Simulation summary

formula; case; method; remark; result
the reaction Rh(CH2CHCHCH2)(Cp)* + O* → Rh(cyclo[CCHCHCHCH])(CH2CHCHCH2)* + OH* on Rh(211); -; harmonic transition-state theory on rev-vdW-DF2; "this method missed its lab check on barriers; DFT didn't follow the whole path"; "log10 of the forward rate constant in s⁻¹ (200 °C, per site at unit coverages) -3.4; log10 of the forward rate constant in s⁻¹ (300 °C, per site at unit coverages) -0.5; log10 of the forward rate constant in s⁻¹ (400 °C, per site at unit coverages) 1.5; log10 of the backward rate constant in s⁻¹ (300 °C, per site at unit coverages) -9.8"
CH2CHC(C)O* + O* → CHCHC(C)O* + OH* step on the (321) surface of Mo; -; harmonic transition-state theory on RPBE//rev-vdW-DF2; -; "log10 of the forward rate constant in s⁻¹ (200 °C, per site at unit coverages) -2.0; log10 of the forward rate constant in s⁻¹ (300 °C, per site at unit coverages) 0.5; log10 of the forward rate constant in s⁻¹ (400 °C, per site at unit coverages) 2.3; log10 of the backward rate constant in s⁻¹ (300 °C, per site at unit coverages) 3.6"
reaction Ru(C2H5)Cp(CO)2* → Ru(C2H4)Cp(CO)2* + H* on Ru(0001) precovered with 3.1 C2H5 per nm²; periodic surface cell of 1.59 square nanometres; harmonic transition-state theory on RPBE//rev-vdW-DF2; "the barrier may be too high, as the path starts above the reactants' lowest state; may be too fast, as any rise to the separated fragments isn't counted; the reactant is unbound in this method, so this means little"; "log10 of the forward rate constant in s⁻¹ (200 °C) -0.1; log10 of the forward rate constant in s⁻¹ (300 °C) 2.2; log10 of the forward rate constant in s⁻¹ (400 °C) 3.9"
CCNC* dissociation into C2* and CN* on the Al/Co-terminated CoAl(110) surface; -; harmonic transition-state theory on rev-vdW-DF2; this method missed its lab check on barriers; "log10 of the forward rate constant in s⁻¹ (200 °C) 4.1; log10 of the forward rate constant in s⁻¹ (300 °C) 5.6; log10 of the forward rate constant in s⁻¹ (400 °C) 6.6"
the reaction CH2CH* → CH2C* + H* on Si-terminated hexagonal MoSi2(10-11); -; harmonic transition-state theory on r2SCAN+rVV10//rev-vdW-DF2; the same calculation in rev-vdW-DF2 missed its lab check on barriers; "log10 of the forward rate constant in s⁻¹ (200 °C) 2.1; log10 of the forward rate constant in s⁻¹ (300 °C) 4.0; log10 of the forward rate constant in s⁻¹ (400 °C) 5.4; log10 of the backward rate constant in s⁻¹ (300 °C, per site at unit coverages) 2.9"
step in which adsorbed WF6 and adsorbed SiCl3 react to give adsorbed WF5 and adsorbed SiCl3F on Si-terminated tetragonal WSi2(112); -; harmonic transition-state theory on r2SCAN+rVV10//rev-vdW-DF2; "the same calculation in rev-vdW-DF2 missed its lab check on barriers; a much lower path may exist; further bonds break past the saddle"; "log10 of the forward rate constant in s⁻¹ (200 °C, per site at unit coverages) -10.2; log10 of the forward rate constant in s⁻¹ (300 °C, per site at unit coverages) -6.3; log10 of the forward rate constant in s⁻¹ (400 °C, per site at unit coverages) -3.5; log10 of the backward rate constant in s⁻¹ (300 °C, per site at unit coverages) -4.6"
CH3CO* → CH3* + CO* on Ni(111); -; harmonic transition-state theory on optB88-vdW//rev-vdW-DF2; the same calculation in rev-vdW-DF2 missed its lab check on barriers; "log10 of the forward rate constant in s⁻¹ (200 °C) 3.1; log10 of the forward rate constant in s⁻¹ (300 °C) 4.9; log10 of the forward rate constant in s⁻¹ (400 °C) 6.2; log10 of the backward rate constant in s⁻¹ (300 °C, per site at unit coverages) -1.3"
the reaction cyclo[CH2CH2CHCHCH]* → CpH* + H* on Ir(211); -; harmonic transition-state theory on r2SCAN+rVV10//rev-vdW-DF2; the same calculation in rev-vdW-DF2 missed its lab check on barriers; "log10 of the forward rate constant in s⁻¹ (200 °C) 12.5; log10 of the forward rate constant in s⁻¹ (300 °C) 12.4; log10 of the forward rate constant in s⁻¹ (400 °C) 12.4; log10 of the backward rate constant in s⁻¹ (300 °C, per site at unit coverages) 4.1"
SiClF2(ads) → SiClF(ads) + F(ads) on Si-terminated C54-phase TiSi2(111); -; harmonic transition-state theory on rev-vdW-DF2; this method missed its lab check on barriers; "log10 of the forward rate constant in s⁻¹ (200 °C) 8.0; log10 of the forward rate constant in s⁻¹ (300 °C) 8.8; log10 of the forward rate constant in s⁻¹ (400 °C) 9.3; log10 of the backward rate constant in s⁻¹ (300 °C, per site at unit coverages) 11.8"
TiH(NH)F* → Ti(NH)F* + H* on N/Ti-terminated TiN(100); -; harmonic transition-state theory on rev-vdW-DF2; this method missed its lab check on barriers; "log10 of the forward rate constant in s⁻¹ (200 °C) -1.7; log10 of the forward rate constant in s⁻¹ (300 °C) 0.9; log10 of the forward rate constant in s⁻¹ (400 °C) 2.8; log10 of the backward rate constant in s⁻¹ (300 °C, per site at unit coverages) 9.6"
reaction Al(hfac)I2* → Al(hfac)I* + I* on Al-terminated θ-CuAl2(001); hfac: hexafluoroacetylacetonate; harmonic transition-state theory on rev-vdW-DF2; "this method missed its lab check on barriers; an adsorbate has partly split; an earlier saddle may be higher"; "log10 of the forward rate constant in s⁻¹ (200 °C) 12.5; log10 of the forward rate constant in s⁻¹ (300 °C) 12.4; log10 of the forward rate constant in s⁻¹ (400 °C) 12.4"
reaction Ti(CH3CH(CH3)O)3(CH3C(CH3)O)* → Ti(CH3CH(CH3)O)3* + CH3C(CH3)O* on Al-terminated γ-TiAl(110); -; harmonic transition-state theory on RPBE//rev-vdW-DF2; the barrier may be too low, as DFT didn't follow the whole path; "log10 of the forward rate constant in s⁻¹ (200 °C) 3.8; log10 of the forward rate constant in s⁻¹ (300 °C) 5.5; log10 of the forward rate constant in s⁻¹ (400 °C) 6.7; log10 of the backward rate constant in s⁻¹ (300 °C, per site at unit coverages) 0.8"